Calculated properties

Crystal	Case	Functional	Remark	Principal value of A(⁶⁹Ga) closest to zero [MHz]	Gallium-69 hyperfine parameter along the principal axis of second-strongest coupling [MHz]	Gallium-69 hyperfine parameter along the principal axis of strongest coupling [MHz]
alpha-GaN	(Zn_Ga + Fe_Ga) complex, charge 0, spin 2, about C1 symmetry, nucleus: Ga with 4 N at 1.94 to 1.97 Å, 3.21 Å from the atom with the most spin	HSE06	the isotropic part lacks core polarization	11.4	12.2	15.8